crystal & symmetry & functional & result \\
\hline
BaSr$_3$Ir & P2$_1$ & r2SCAN+rVV10 & elastic modulus c$_{44}$ 7.3 GPa; elastic modulus c$_{55}$ 11.3 GPa; elastic modulus c$_{66}$ 10.5 GPa; elastic modulus c$_{15}$ 0.0 GPa; elastic modulus c$_{25}$ 0.4 GPa; elastic modulus c$_{35}$ 0.3 GPa \\
Ca$_2$YMg$_9$ & R$\bar{3}$m & r2SCAN & elastic modulus c$_{11}$ 65.3 GPa; elastic modulus c$_{12}$ 24.8 GPa; elastic modulus c$_{13}$ 19.2 GPa; elastic modulus c$_{33}$ 71.6 GPa; elastic modulus c$_{44}$ 24.4 GPa; elastic modulus c$_{14}$ 4.2 GPa \\
15R-ZnS & - & r2SCAN & elastic modulus c$_{11}$ 128 GPa; elastic modulus c$_{12}$ 58.9 GPa; elastic modulus c$_{13}$ 44.9 GPa; elastic modulus c$_{33}$ 151 GPa; elastic modulus c$_{44}$ 29.9 GPa; elastic modulus c$_{14}$ 2.6 GPa \\
RhSn & Pnma & r2SCAN & elastic modulus c$_{11}$ 248 GPa; elastic modulus c$_{12}$ 128 GPa; elastic modulus c$_{13}$ 110 GPa; elastic modulus c$_{22}$ 164 GPa; elastic modulus c$_{23}$ 108 GPa; elastic modulus c$_{33}$ 130 GPa \\